Simulation summary

Task: estimate the SG4 result for Cd2SnO4 (Fddd).
Answer: transverse elastic wave velocity in the polycrystal 1.783 km/s and Debye temperature derived from elastic moduli 246.4 K

Q: What does r2SCAN give for IrNiP (P4/nmm)?
A: The K_0 is 258 GPa.

Task: estimate the rVV10 result for NbSn (Pm-3m).
Answer: formation enthalpy 0.2 eV/atom

Task: estimate the B3LYP result for CTe₂ (Pnma).
Answer: theoretical band-gap energy 2.0 eV

Task: estimate the PET-OMat-S (machine-learned potential) result for Y₂Mn₂Ga₂C (C2/m) (remark: without LO-TO splitting).
Answer: highest phonon wavenumber at q = 0 (without LO–TO splitting) 661 cm^-1

Task: estimate the HSEsol result for ZrCd₂Sb (I-4m2) (in the unit cell of ZrZn₂Sb).
Answer: theoretical band-gap energy 0.0 eV

Task: estimate the PBEsol result for SrScNi₂Ga₂ (P-3m1).
Answer: wavenumber of the lowest-lying optical phonon at the Brillouin zone centre (negative if imaginary) 84.83 cm^-1

Task: estimate the SCAN result for RuIrNi₃Al₅ (P4mm).
Answer: near-Fermi-level density of states (DOS, window half-width ≈ 0.2 eV) 0.426 states/eV per atom

Task: estimate the PBEsol result for Au₄Cu₃Hg (I4/mmm).
Answer: K_0 156 GPa

Task: estimate the r2SCAN result for Sn₃Mg₂Se₂Te₃ (Immm) (-1.5% biaxial strain parallel to (001)).
Answer: E(ε) − E(0) 4.144 meV atom⁻¹ and average in-plane stress (tensile positive) -1.584 GPa

Task: estimate the HSE06 result for BaAg2Ga3 (P6/mmm).
Answer: wavenumber of the lowest-lying optical phonon at the Brillouin zone centre (negative if imaginary) 59.42 cm^-1

Task: estimate the PBEsol result for Ba₃SrTa₂O₉ (P6₃/m) (+2.4% biaxial strain parallel to (0001), zero out-of-plane strain) (remark: doubtful).
Answer: hole effective mass (harmonic mean over directions) 4.298 m0

Task: estimate the HSE06 result for La₂Ir₃CuAl₄ (P-4m2) (remark: without LO-TO splitting).
Answer: highest phonon wavenumber at q = 0 (without LO–TO splitting) 343 cm^-1

Task: estimate the r2SCAN+rVV10 result for NiAu5Ag2 (I4/mmm).
Answer: near-Fermi-level density of states (DOS, window half-width ≈ 0.2 eV) 0.393 states/eV per atom

Task: estimate the r2SCAN result for CaZn₅Se₆ (C2/m).
Answer: electron effective mass m* 0.49 m0

Task: estimate the HSEsol result for Ag₆Si (R-3m).
Answer: mean atomic volume 17 Å³/atom

Task: estimate the WC result for NiAg6 (I4/mmm).
Answer: theoretical band-gap energy 0.0 eV

Task: estimate the LC-ωPBE result for Ga4TeS3 (Pm).
Answer: theoretical minimum direct band gap 6.698 eV

Task: estimate the PET-OMat-S (machine-learned potential) result for TiRhCoSn (R3m).
Answer: formation enthalpy -0.5 eV/atom

Task: estimate the r2SCAN result for Y₈Te₃Se (Amm2).
Answer: near-Fermi-level density of states (DOS, window half-width ≈ 0.4 eV) 0.741 states/eV per atom, polycrystalline shear modulus in the Voigt-Reuss-Hill approximation 34.36 GPa, VRH Young's modulus 87.30 GPa, isotropic Poisson ratio (VRH) 0.270, aggregate compressional wave velocity V_P 4.241 km/s and transverse elastic wave velocity in the polycrystal 2.379 km/s

Q: What does MS2 give for Hf₂TeSe (P-6m2)?
A: The near-Fermi-level density of states (DOS, window half-width ≈ 0.2 eV) is 0.313 states/eV per atom and the mean magnitude of the group velocity on the Fermi surface is 4.179 10⁵ m/s.

Q: What does revTPSS give for Ge₄SiC₅ (Cm) (uniaxially strained by +1.5% along [010], zero transverse strain) (remark: doubtful)?
A: The near-Fermi-level density of states (DOS, window half-width ≈ 0.2 eV) is 0.100 states/eV per atom.

Q: What does r2SCAN give for chalcopyrite CuAlTe₂ (+3% biaxial strain parallel to (001))?
A: The electron effective mass m* is 0.13 m0.

Q: What does PBEsol give for Co₂Ni₃PtGe₆ (Pm)?
A: The formation enthalpy is -0.3 eV/atom.

Q: What does PBEsol give for HfTi7O16 (P1) (-2% uniaxial strain along [001])?
A: The electron effective mass m* is 1.31 m0.

Q: What does PBEsol give for LaInS₂ (R-3m)?
A: The K_0 is 44 GPa.

Q: What does r2SCAN give for MnFeZrGe2 (I-4m2) (at 6 GPa)?
A: The near-Fermi-level density of states (DOS, window half-width ≈ 0.2 eV) is 0.491 states/eV per atom, the spin polarization near the Fermi level is 42.38 % and the maximum local spin moment is 2.801 Bohr magnetons.

Task: estimate the TASK result for KMg₄PAs₂ (P4/mmm) (external pressure of 1 GPa).
Answer: hole effective mass (harmonic mean over directions) 0.671 m0

Q: What does MACE-MPA-0 (machine-learned potential) give for Ti₂Co₆B (Fm-3m)?
A: The K_0 is 181 GPa.

Q: What does HSE06 give for NbW₄Mo₅ (P4/mmm) (+2% axial strain in the [001] direction)?
A: The theoretical band-gap energy is 0.0 eV.

Q: What does r2SCAN give for VW2Pd12 (I4/m)?
A: The length of lattice vector a is 6.219 angstrom, the c lattice constant is 11.44 angstrom, the density ρ is 12.73 g/cm³ and the average nearest-neighbor distance is 2.712 angstrom.

Task: estimate the HSE06 result for LiNbO3-type ZnGeO3 (R3c).
Answer: theoretical minimum direct band gap 3.698 eV and hole effective mass (harmonic mean over directions) 2.758 m0